Q: What does Boltzmann equation in r²SCAN+rVV10 give for AlSbTeZn (R3m, No. 160)?
A: The share of the lattice thermal conductivity that is tunnelling between modes at 300 K by the Boltzmann equation in r2SCAN is 0.31 %, the ratio of the best direction's lattice thermal conductivity to the worst's at 300 K by the Boltzmann equation in r2SCAN is 1.12, the lattice thermal conductivity in its worst direction at 300 K by the Boltzmann equation in r2SCAN is 15.06 W/(m K), the mean width of the phonons, as a share of their frequency, at 300 K by the Boltzmann equation in r2SCAN is 0.65 % and the mean lattice thermal conductivity in r2SCAN with dispersion forces at 300 K is 16.25 W/(m K).

Q: What does Boltzmann equation in r²SCAN give for Cd₄F₆O (P4₂/nmc, No. 137)?
A: The share of the lattice thermal conductivity that is tunnelling between modes at 300 K by the Boltzmann equation in r2SCAN is 17.59 %, the ratio of the best direction's lattice thermal conductivity to the worst's at 300 K by the Boltzmann equation in r2SCAN is 1.03, the lattice thermal conductivity in its worst direction at 300 K by the Boltzmann equation in r2SCAN is 3.13 W/(m K), the mean width of the phonons, as a share of their frequency, at 300 K by the Boltzmann equation in r2SCAN is 5.59 % and the mean lattice thermal conductivity in r2SCAN at 300 K is 3.2 W/(m K).

Task: estimate the Boltzmann equation in r²SCAN result for HgGeN2 (Pna21).
Answer: share of the lattice thermal conductivity that is tunnelling between modes at 300 K by the Boltzmann equation in r2SCAN 3.03 %, ratio of the best direction's lattice thermal conductivity to the worst's at 300 K by the Boltzmann equation in r2SCAN 1.11, lattice thermal conductivity in its worst direction at 300 K by the Boltzmann equation in r2SCAN 4.09 W/(m K), mean width of the phonons, as a share of their frequency, at 300 K by the Boltzmann equation in r2SCAN 1.29 % and mean lattice thermal conductivity at 300 K by the Boltzmann equation in r2SCAN 4.38 W/(m K)

Q: What does Boltzmann equation in r²SCAN give for scheelite-type sodium pertechnetate (I4₁/a, No. 88)?
A: The share of the lattice thermal conductivity that is tunnelling between modes at 300 K by the Boltzmann equation in r2SCAN is 28.31 %, the ratio of the best direction's lattice thermal conductivity to the worst's at 300 K by the Boltzmann equation in r2SCAN is 1.13, the lattice thermal conductivity in its worst direction at 300 K by the Boltzmann equation in r2SCAN is 0.81 W/(m K), the mean width of the phonons, as a share of their frequency, at 300 K by the Boltzmann equation in r2SCAN is 6.71 % and the mean lattice thermal conductivity in r2SCAN at 300 K is 0.883 W/(m K).

Q: What does Boltzmann equation in r²SCAN give for Dy3CrO6 (R-3)?
A: The share of the lattice thermal conductivity that is tunnelling between modes at 300 K by the Boltzmann equation in r2SCAN is 2.43 % and the mean width of the phonons, as a share of their frequency, at 300 K by the Boltzmann equation in r2SCAN is 1.26 %.

Task: estimate the Boltzmann equation in r²SCAN result for ternary skutterudite Ge₃Rh₂S₃ (R3̄, No. 148).
Answer: share of the lattice thermal conductivity that is tunnelling between modes at 300 K by the Boltzmann equation in r2SCAN 2.00 %, ratio of the best direction's lattice thermal conductivity to the worst's at 300 K by the Boltzmann equation in r2SCAN 1.02, lattice thermal conductivity in its worst direction at 300 K by the Boltzmann equation in r2SCAN 12.36 W/(m K), mean width of the phonons, as a share of their frequency, at 300 K by the Boltzmann equation in r2SCAN 0.60 % and mean lattice thermal conductivity at 300 K by the Boltzmann equation in r2SCAN 12.46 W/(m K)

Q: What does Boltzmann equation in r²SCAN give for CuBe2GaTe4 (I-42m)?
A: The share of the lattice thermal conductivity that is tunnelling between modes at 300 K by the Boltzmann equation in r2SCAN is 0.39 %, the ratio of the lattice thermal conductivity in r2SCAN at 300 K in the best direction to that in the worst is 1.19, the lattice thermal conductivity in r2SCAN at 300 K in the worst direction is 17.51 W/(m K), the mean width of the phonons, as a share of their frequency, in r2SCAN at 300 K is 0.7 % and the mean lattice thermal conductivity at 300 K by the Boltzmann equation in r2SCAN is 19.70 W/(m K).

Task: estimate the Boltzmann equation in r²SCAN result for KLaTe2 (R-3m).
Answer: share of the lattice thermal conductivity that is tunnelling between modes at 300 K by the Boltzmann equation in r2SCAN 2.63 %, ratio of the best direction's lattice thermal conductivity to the worst's at 300 K by the Boltzmann equation in r2SCAN 2.27, lattice thermal conductivity in r2SCAN at 300 K in the worst direction 1.42 W/(m K), mean width of the phonons, as a share of their frequency, at 300 K by the Boltzmann equation in r2SCAN 1.53 % and mean lattice thermal conductivity at 300 K by the Boltzmann equation in r2SCAN 2.62 W/(m K)

Task: estimate the Boltzmann equation in r²SCAN result for cobalt diphosphide (P2₁/c, No. 14).
Answer: share of the lattice thermal conductivity that is tunnelling between modes at 300 K by the Boltzmann equation in r2SCAN 0.00 %, ratio of the best direction's lattice thermal conductivity to the worst's at 300 K by the Boltzmann equation in r2SCAN 1.43, lattice thermal conductivity in its worst direction at 300 K by the Boltzmann equation in r2SCAN 45.35 W/(m K), mean width of the phonons, as a share of their frequency, at 300 K by the Boltzmann equation in r2SCAN 0.20 % and mean lattice thermal conductivity in r2SCAN at 300 K 57.23 W/(m K)

Q: What does Boltzmann equation in r²SCAN give for CaLa₂O₆Pt (P2₁/c, No. 14)?
A: The share of the lattice thermal conductivity that is tunnelling between modes at 300 K by the Boltzmann equation in r2SCAN is 10.24 %, the ratio of the best direction's lattice thermal conductivity to the worst's at 300 K by the Boltzmann equation in r2SCAN is 1.08, the lattice thermal conductivity in its worst direction at 300 K by the Boltzmann equation in r2SCAN is 3.26 W/(m K), the mean width of the phonons, as a share of their frequency, in r2SCAN at 300 K is 2.6 % and the mean lattice thermal conductivity in r2SCAN at 300 K is 3.39 W/(m K).

Task: estimate the Boltzmann equation in r²SCAN result for Bi₂O₉Si₃ (P6₃/m, No. 176).
Answer: share of the lattice thermal conductivity that is tunnelling between modes at 300 K by the Boltzmann equation in r2SCAN 10.88 %, ratio of the best direction's lattice thermal conductivity to the worst's at 300 K by the Boltzmann equation in r2SCAN 1.12, lattice thermal conductivity in its worst direction at 300 K by the Boltzmann equation in r2SCAN 2.49 W/(m K), mean width of the phonons, as a share of their frequency, at 300 K by the Boltzmann equation in r2SCAN 2.21 % and mean lattice thermal conductivity at 300 K by the Boltzmann equation in r2SCAN 2.69 W/(m K)

Task: estimate the Boltzmann equation in r²SCAN result for Al₂ErO₆Y (Pmc2₁, No. 26).
Answer: share of the lattice thermal conductivity that is tunnelling between modes at 300 K by the Boltzmann equation in r2SCAN 6.00 %, ratio of the best direction's lattice thermal conductivity to the worst's at 300 K by the Boltzmann equation in r2SCAN 1.17, lattice thermal conductivity in its worst direction at 300 K by the Boltzmann equation in r2SCAN 8.46 W/(m K), mean width of the phonons, as a share of their frequency, at 300 K by the Boltzmann equation in r2SCAN 1.50 % and mean lattice thermal conductivity in r2SCAN at 300 K 9.3 W/(m K)

Experiment gives ZrSiO4 (zircon, I41/amd) a thermal conductivity of 5.02 W/(m K) (ceramic, 298 K).
Task: estimate the Boltzmann equation in r²SCAN result for reidite (zirconium orthosilicate).
Answer: share of the lattice thermal conductivity that is tunnelling between modes at 300 K by the Boltzmann equation in r2SCAN 2.03 %, ratio of the best direction's lattice thermal conductivity to the worst's at 300 K by the Boltzmann equation in r2SCAN 1.50, lattice thermal conductivity in r2SCAN at 300 K in the worst direction 12.1 W/(m K), mean width of the phonons, as a share of their frequency, at 300 K by the Boltzmann equation in r2SCAN 0.84 % and mean lattice thermal conductivity at 300 K by the Boltzmann equation in r2SCAN 16.21 W/(m K)

Q: What does Boltzmann equation in r²SCAN give for ordered Mg₀.₆Hg₀.₄Se (I4̄m2, No. 119)?
A: The share of the lattice thermal conductivity that is tunnelling between modes at 300 K by the Boltzmann equation in r2SCAN is 12.10 %, the ratio of the best direction's lattice thermal conductivity to the worst's at 300 K by the Boltzmann equation in r2SCAN is 4.10, the lattice thermal conductivity in r2SCAN at 300 K in the worst direction is 0.339 W/(m K), the mean width of the phonons, as a share of their frequency, at 300 K by the Boltzmann equation in r2SCAN is 6.46 % and the mean lattice thermal conductivity at 300 K by the Boltzmann equation in r2SCAN is 1.04 W/(m K).

Task: estimate the Boltzmann equation in r²SCAN result for chalcopyrite-type BeP₂Si.
Answer: share of the lattice thermal conductivity that is tunnelling between modes at 300 K by the Boltzmann equation in r2SCAN 0.40 %, ratio of the best direction's lattice thermal conductivity to the worst's at 300 K by the Boltzmann equation in r2SCAN 1.06, lattice thermal conductivity in its worst direction at 300 K by the Boltzmann equation in r2SCAN 123.86 W/(m K), mean width of the phonons, as a share of their frequency, at 300 K by the Boltzmann equation in r2SCAN 0.24 %, mean lattice thermal conductivity at 300 K by the Boltzmann equation in r2SCAN 126.26 W/(m K) and mean lattice thermal conductivity in r2SCAN at 300 K in grains of 20 nm 11.7 W/(m K)

Q: What does Boltzmann equation in r²SCAN give for IrO₁₂Y₆ (R3̄, No. 148)?
A: The share of the lattice thermal conductivity that is tunnelling between modes at 300 K by the Boltzmann equation in r2SCAN is 8.21 % and the mean width of the phonons, as a share of their frequency, at 300 K by the Boltzmann equation in r2SCAN is 2.05 %.

Q: What does Boltzmann equation in r²SCAN+rVV10 give for In₂STe₂ (Cc, No. 9)?
A: The share of the lattice thermal conductivity that is tunnelling between modes at 300 K by the Boltzmann equation in r2SCAN is 2.42 %, the ratio of the best direction's lattice thermal conductivity to the worst's at 300 K by the Boltzmann equation in r2SCAN is 1.72, the lattice thermal conductivity in its worst direction at 300 K by the Boltzmann equation in r2SCAN is 1.64 W/(m K), the mean width of the phonons, as a share of their frequency, at 300 K by the Boltzmann equation in r2SCAN is 1.85 % and the mean lattice thermal conductivity at 300 K by the Boltzmann equation in r2SCAN is 2.19 W/(m K).

Task: estimate the Boltzmann equation in r²SCAN result for Ga3VO7 (R3m).
Answer: share of the lattice thermal conductivity that is tunnelling between modes at 300 K by the Boltzmann equation in r2SCAN 11.10 %, ratio of the best direction's lattice thermal conductivity to the worst's at 300 K by the Boltzmann equation in r2SCAN 1.06, lattice thermal conductivity in its worst direction at 300 K by the Boltzmann equation in r2SCAN 4.10 W/(m K), mean width of the phonons, as a share of their frequency, at 300 K by the Boltzmann equation in r2SCAN 3.83 %, mean lattice thermal conductivity at 300 K by the Boltzmann equation in r2SCAN 4.26 W/(m K) and mean lattice thermal conductivity in r2SCAN at 300 K in grains of 20 nm 2.31 W/(m K)

Task: estimate the Boltzmann equation in r²SCAN result for CuKS (Pnma, No. 62).
Answer: share of the lattice thermal conductivity that is tunnelling between modes at 300 K by the Boltzmann equation in r2SCAN 8.01 %, ratio of the best direction's lattice thermal conductivity to the worst's at 300 K by the Boltzmann equation in r2SCAN 2.36, lattice thermal conductivity in its worst direction at 300 K by the Boltzmann equation in r2SCAN 1.12 W/(m K), mean width of the phonons, as a share of their frequency, at 300 K by the Boltzmann equation in r2SCAN 3.87 % and mean lattice thermal conductivity at 300 K by the Boltzmann equation in r2SCAN 1.67 W/(m K)

Q: What does Boltzmann equation in r²SCAN+rVV10 give for InRbTe₂ (I4/mcm, No. 140)?
A: The share of the lattice thermal conductivity that is tunnelling between modes at 300 K by the Boltzmann equation in r2SCAN is 4.62 %, the ratio of the best direction's lattice thermal conductivity to the worst's at 300 K by the Boltzmann equation in r2SCAN is 2.35, the lattice thermal conductivity in its worst direction at 300 K by the Boltzmann equation in r2SCAN is 1.01 W/(m K), the mean width of the phonons, as a share of their frequency, at 300 K by the Boltzmann equation in r2SCAN is 2.07 % and the mean lattice thermal conductivity in r2SCAN with dispersion forces at 300 K is 1.46 W/(m K).

Q: What does Boltzmann equation in r²SCAN give for YCrO3 (Pnma)?
A: The share of the lattice thermal conductivity that is tunnelling between modes at 300 K by the Boltzmann equation in r2SCAN is 3.93 % and the mean width of the phonons, as a share of their frequency, in r2SCAN at 300 K is 1.4 %.

Task: estimate the Boltzmann equation in r²SCAN+rVV10 result for PS₂ (P2₁, No. 4).
Answer: share of the lattice thermal conductivity that is tunnelling between modes at 300 K by the Boltzmann equation in r2SCAN 6.72 %, ratio of the best direction's lattice thermal conductivity to the worst's at 300 K by the Boltzmann equation in r2SCAN 2.31, lattice thermal conductivity in its worst direction at 300 K by the Boltzmann equation in r2SCAN 0.97 W/(m K), mean width of the phonons, as a share of their frequency, at 300 K by the Boltzmann equation in r2SCAN 1.43 % and mean lattice thermal conductivity at 300 K by the Boltzmann equation in r2SCAN 1.49 W/(m K)

Task: estimate the Boltzmann equation in r²SCAN result for Ca₂OSb₂Sr₂ (I4/mmm, No. 139).
Answer: share of the lattice thermal conductivity that is tunnelling between modes at 300 K by the Boltzmann equation in r2SCAN 3.78 %, ratio of the best direction's lattice thermal conductivity to the worst's at 300 K by the Boltzmann equation in r2SCAN 2.35, lattice thermal conductivity in its worst direction at 300 K by the Boltzmann equation in r2SCAN 2.06 W/(m K), mean width of the phonons, as a share of their frequency, at 300 K by the Boltzmann equation in r2SCAN 2.88 % and mean lattice thermal conductivity in r2SCAN at 300 K 3.92 W/(m K)

Q: What does Boltzmann equation in r²SCAN give for Na2MgSiO4 (Pc)?
A: The share of the lattice thermal conductivity that is tunnelling between modes at 300 K by the Boltzmann equation in r2SCAN is 8.34 %, the ratio of the best direction's lattice thermal conductivity to the worst's at 300 K by the Boltzmann equation in r2SCAN is 1.48, the lattice thermal conductivity in its worst direction at 300 K by the Boltzmann equation in r2SCAN is 5.00 W/(m K), the mean width of the phonons, as a share of their frequency, at 300 K by the Boltzmann equation in r2SCAN is 2.20 % and the mean lattice thermal conductivity at 300 K by the Boltzmann equation in r2SCAN is 6.03 W/(m K).

Q: What does Boltzmann equation in r²SCAN give for RuSb4 (C2/m)?
A: The share of the lattice thermal conductivity that is tunnelling between modes at 300 K by the Boltzmann equation in r2SCAN is 0.27 % and the mean width of the phonons, as a share of their frequency, at 300 K by the Boltzmann equation in r2SCAN is 0.41 %.

Task: estimate the Boltzmann equation in r²SCAN result for CaGe₄O₉ (C2, No. 5).
Answer: share of the lattice thermal conductivity that is tunnelling between modes at 300 K by the Boltzmann equation in r2SCAN 9.00 %, ratio of the best direction's lattice thermal conductivity to the worst's at 300 K by the Boltzmann equation in r2SCAN 2.48, lattice thermal conductivity in its worst direction at 300 K by the Boltzmann equation in r2SCAN 3.13 W/(m K), mean width of the phonons, as a share of their frequency, at 300 K by the Boltzmann equation in r2SCAN 1.90 % and mean lattice thermal conductivity in r2SCAN at 300 K 4.76 W/(m K)

Task: estimate the Boltzmann equation in r²SCAN result for InScTe₂ (R3̄m, No. 166).
Answer: share of the lattice thermal conductivity that is tunnelling between modes at 300 K by the Boltzmann equation in r2SCAN 10.17 % and mean width of the phonons, as a share of their frequency, at 300 K by the Boltzmann equation in r2SCAN 5.45 %

Experimentally, TiNiSn (F-43m) has a thermal conductivity of 9.3 W/(m K) (half-Heusler, 298 K).
Task: estimate the Boltzmann equation in r²SCAN result for half-Heusler TiNiSn (F-43m).
Answer: share of the lattice thermal conductivity that is tunnelling between modes at 300 K by the Boltzmann equation in r2SCAN 0.48 %, ratio of the best direction's lattice thermal conductivity to the worst's at 300 K by the Boltzmann equation in r2SCAN 1.00, lattice thermal conductivity in its worst direction at 300 K by the Boltzmann equation in r2SCAN 17.69 W/(m K), mean width of the phonons, as a share of their frequency, at 300 K by the Boltzmann equation in r2SCAN 0.57 %, mean lattice thermal conductivity at 300 K by the Boltzmann equation in r2SCAN 17.69 W/(m K) and mean lattice thermal conductivity in r2SCAN at 300 K in grains of 20 nm 4.28 W/(m K)

Q: What does Boltzmann equation in r²SCAN give for Sr2SeS (R-3m)?
A: The share of the lattice thermal conductivity that is tunnelling between modes at 300 K by the Boltzmann equation in r2SCAN is 1.05 %, the ratio of the best direction's lattice thermal conductivity to the worst's at 300 K by the Boltzmann equation in r2SCAN is 1.03, the lattice thermal conductivity in its worst direction at 300 K by the Boltzmann equation in r2SCAN is 7.09 W/(m K), the mean width of the phonons, as a share of their frequency, at 300 K by the Boltzmann equation in r2SCAN is 1.04 % and the mean lattice thermal conductivity at 300 K by the Boltzmann equation in r2SCAN is 7.16 W/(m K).

Task: estimate the Boltzmann equation in r²SCAN result for AgIn5S8 (F-43m).
Answer: share of the lattice thermal conductivity that is tunnelling between modes at 300 K by the Boltzmann equation in r2SCAN 10.98 %, ratio of the best direction's lattice thermal conductivity to the worst's at 300 K by the Boltzmann equation in r2SCAN 1.00, lattice thermal conductivity in its worst direction at 300 K by the Boltzmann equation in r2SCAN 2.29 W/(m K) and mean width of the phonons, as a share of their frequency, at 300 K by the Boltzmann equation in r2SCAN 3.11 %

Q: What does Boltzmann equation in r²SCAN+rVV10 give for kesterite Ag₂S₄SiZn?
A: The share of the lattice thermal conductivity that is tunnelling between modes at 300 K by the Boltzmann equation in r2SCAN is 20.13 %, the ratio of the best direction's lattice thermal conductivity to the worst's at 300 K by the Boltzmann equation in r2SCAN is 1.55, the lattice thermal conductivity in its worst direction at 300 K by the Boltzmann equation in r2SCAN is 0.49 W/(m K), the mean width of the phonons, as a share of their frequency, at 300 K by the Boltzmann equation in r2SCAN is 4.56 % and the mean lattice thermal conductivity at 300 K by the Boltzmann equation in r2SCAN is 0.68 W/(m K).

Q: What does Boltzmann equation in r²SCAN give for AlInTe₃ (Cc, No. 9)?
A: The share of the lattice thermal conductivity that is tunnelling between modes at 300 K by the Boltzmann equation in r2SCAN is 1.59 %, the ratio of the best direction's lattice thermal conductivity to the worst's at 300 K by the Boltzmann equation in r2SCAN is 1.61, the lattice thermal conductivity in its worst direction at 300 K by the Boltzmann equation in r2SCAN is 1.91 W/(m K), the mean width of the phonons, as a share of their frequency, at 300 K by the Boltzmann equation in r2SCAN is 1.13 % and the mean lattice thermal conductivity in r2SCAN at 300 K is 2.45 W/(m K).